r²SCAN+SOC run on V3Cu4 (P6/mmm) finished: average DOS within approximately ±0.2 eV of the Fermi level = 0.646 states/eV per atom